{"formula": "TiZnCu2S4", "sg": "I-4, No. 82", "xc": "r2SCAN+D3(BJ)", "remark": "doubtful", "hole mass (harmonic mean over directions) [m_e]": 1.201}
{"formula": "ScCsTe2O8", "sg": "P-3m1", "case": "on the lattice of ScCsSe2O8", "xc": "DFT (PBEsol)", "remark": "doubtful", "hole mass (harmonic mean over directions) [m_e]": 2.787}
{"formula": "Pb2ScBiO6", "sg": "Fm-3m", "xc": "DFT (PBEsol)", "remark": "doubtful", "hole mass (harmonic mean over directions) [m_e]": 1.538}
{"formula": "carbon diselenide", "sg": "Pbcn, No. 60", "xc": "r2SCAN+rVV10", "hole mass (harmonic mean over directions) [m_e]": 0.985}
{"formula": "C2N2S2Se", "sg": "Pnma, No. 62", "case": "external pressure of 1.5 GPa", "xc": "r2SCAN+D3(BJ)", "hole mass (harmonic mean over directions) [m_e]": 1.846}
{"formula": "BeCd5Te6", "sg": "P3m1", "xc": "TASK", "hole mass (harmonic mean over directions) [m_e]": 0.357}
{"formula": "C9Fe3O9Te2", "sg": "P-1", "xc": "rMS-RPBEl", "remark": "doubtful", "hole mass (harmonic mean over directions) [m_e]": 3.848}
{"formula": "W2MoSe6", "sg": "P-6m2", "case": "at 1.5 GPa", "xc": "mTASK", "hole mass (harmonic mean over directions) [m_e]": 0.816}
{"formula": "post-perovskite magnesium metagermanate", "sg": "Cmcm, No. 63", "case": "-0.5% (001) biaxial strain", "xc": "TASK", "hole mass (harmonic mean over directions) [m_e]": 1.658}
{"formula": "tetragonal LaVO4", "sg": "I41/amd", "case": "-2% uniaxial strain along [100]", "xc": "DFT (r2SCAN)", "remark": "doubtful", "hole mass (harmonic mean over directions) [m_e]": 1.490}
{"formula": "NiPt2Ti3Si3", "sg": "P3m1, No. 156", "case": "[11-20] axis strained uniaxially by +2%", "xc": "DFT (r2SCAN)", "remark": "doubtful", "hole mass (harmonic mean over directions) [m_e]": 0.910}
{"formula": "C4H6N4O3S2", "sg": "P-1, No. 2", "case": "external pressure of 2 GPa", "xc": "r2SCAN+D3(BJ)", "remark": "doubtful", "hole mass (harmonic mean over directions) [m_e]": 4.909}